Simulation summary

GaPd$_5$Zr in P4/mmm (-1% [001] uniaxial strain) was studied in r²SCAN, where its density of states within about 0.2 eV of the Fermi level equals 0.162 states/eV per atom, its energy relative to the unstrained cell equals 0.455 meV/atom and its uniaxial stress, positive in tension equals -1.224 GPa.